Computed values

* Si [Fd3̄m, #227], substitutional Mn on the Si site at the 90° Shockley partial dislocation, Burgers vector 1/6⟨112⟩, line along ⟨110⟩, glide plane (111), core structure: glide set, with the single-period reconstruction, one defect per 15.4 Å of line: HSE06 on r2SCAN geometries (remark: the same calculation in r2SCAN missed its lab check) segregation energy to the dislocation for charge state 0, sign chosen so that positive means attraction 1.53 eV, segregation energy to the dislocation for charge state -1, sign chosen so that positive means attraction 1.50 eV
* an O vacancy with added H near the interface of amorphous ZrO2 on amorphous Al2O3, 5.2 Å into the amorphous Al2O3 from interface 1: DFT (r2SCAN) (remark: one site in one model; a nearby site is lower; a lower state of another sort isn't counted; a lower structure may be missing; the passivant doesn't stay bonded at the defect; includes a wider rearrangement of the stack; its depth differs with its charge; not checked against measurements) E_bind (> 0 if bound) relative to interstitial H 4.7 Å into amorphous Al₂O₃, EF at VBM (a-ZrO₂) 1.44 eV
* polar orthorhombic (Pca21) HfO2 with Ho on 6.25% of the cation sites and compensating vacancies on 1.56% of the O sites, stress-free, one quasi-random Hf30Ho2O63 cell: hybrid DFT (HSE06) (remark: not checked against measurements) polycrystalline bulk modulus in the Hill approximation 212 GPa, shear modulus (Voigt–Reuss–Hill average) 108 GPa
* [Ce(C₃H₂O₄)(OH)(H₂O)₄]⁺ in aqueous solution, pentagonal bipyramidal, singlet, ligand bound by 2 carboxyl O; ligand, in any protonation state: malonate: ωB97M-V/SMD//B3LYP-D4 with 12 explicit outer waters total intrinsic atomic orbital (IAO) charge on the outer waters 0.45 e
* adsorbate-free W (110) facet, surface W atom (bonded to 10 W, and to O of the adsorbate; 0.1 Å above the adsorbate-free surface's top heavy atom; one of 2 alike) beside intact adsorbed butanal, adsorbed at a surface density of 0.88 × 10¹⁴ per cm²: RPBE ΔSCF on r2SCAN+rVV10 geometries (remark: its lab check passed, but had no case like this) W 4f7/2 binding energy (referenced to the Fermi level, calibrated to one measured line) 31.38 eV, XPS chemical shift of W 4f7/2 from the substrate component -0.01 eV
* baddeleyite-type HfO₂, C substituting for O adjacent to Ca substituting for Hf (CO–CaHf), lowest-energy configuration for each charge state: DFT (r2SCAN) (remark: the pair may not be bound; not checked against measurements) relaxation volume (charge state -3, electron reservoir at the VBM) 17.6 Å³, relaxation volume in charge state -3 with the Fermi level at the conduction band minimum 15.0 Å³
* reaction CH3C(CH2)CH2* → tmm* + H* on Al-terminated NiAl(100), tmm: trimethylenemethane: RPBE//rev-vdW-DF2 (remark: not checked against measurements) reaction energy with each species adsorbed separately -0.55 eV
* C [Fd3̄m, #227], Al at a substitutional site adjacent to N at a substitutional site (AlC–NC), charge +1, spin 1/2, about Cs symmetry, nucleus: C with 4 C at 1.50 to 1.56 Å, 1.5 Å from the atom with the most spin, mean of 2 alike: hybrid DFT (HSE06) (remark: probably depends on the cell's size) A(¹³C) principal value (smallest in magnitude) -2.02 MHz, ¹³C hyperfine tensor eigenvalue with the second-largest absolute value -8.14 MHz, ¹³C hyperfine principal value Azz (largest in magnitude) -8.68 MHz, core spin-polarisation contribution to the ¹³C Fermi contact term -1.32 MHz